crystal	case	functional	remark	result
amorphous HfO2 with 6.7×10¹⁴ OH/cm²	reaction O-H* + Mo(NtBu)2(NMe2)2 → O-Mo(NtBu)2(NMe2)* + HNMe2 (Mo(NtBu)2(NMe2)2 = bis(tert-butylimido)bis(dimethylamido)molybdenum), 2.39 nm² surface unit cell, gas-phase pressure of 10 Pa	transition-state theory on HSE06-D3(BJ)//r2SCAN+rVV10	r2SCAN+rVV10 missed its lab check on sticking probabilities; one patch of a glass that a learned potential made	log10 of the net turnover frequency in s⁻¹ at 150 °C, neglecting competing reactions 4.2; log10 of the net turnover frequency in s⁻¹ at 250 °C, neglecting competing reactions 4.1; log10 of the net turnover frequency in s⁻¹ at 350 °C, neglecting competing reactions 4.1; log10 of the net turnover frequency in s⁻¹ at 450 °C, neglecting competing reactions 3.8
clean NiAl(110) surface	MoF6 adsorbed, A = 0.92 nm² per cell	rev-vdW-DF2//r2SCAN+rVV10	not checked against measurements; the adsorbed molecule has a nearly broken bond	molecular E_ads, negative for exothermic adsorption -2.56 eV